* FeRhPd2 (P4/mmm), spins parallel: LDA atomic volume 13.3 A^3/atom
* Ag₃Hg₂In₃Se₈ (P4̄, #81): PET-OMat-S (machine-learned potential) atomic volume 29.4 A^3/atom